Simulation summary

At the r2SCAN+rVV10 level, a surface O atom (bonded to 2 Al, and to Si of the adsorbate; 0.4 Å above the adsorbate-free surface's top heavy atom) beside intact adsorbed SiHCl3 on bare α-Al2O3(0001) (coverage 0.73 per nm²) (remark: at best metastable, as a reacted form is lower; a bond of the surface opens) shows a minimum O–Al bond length of 1.84 Å, a longest O–Al bond of 2.05 Å and an O–Si(ads) bond length of 1.67 Å.